Simulation summary

| Compound | Space group | System | Theory | Atomic volume [Å3/atom] |
|---|---|---|---|---|
| GeBi₂Sb₂Te₇ | P3̄m1 | -3.6% equibiaxial strain in (0001) | LDA | 30 |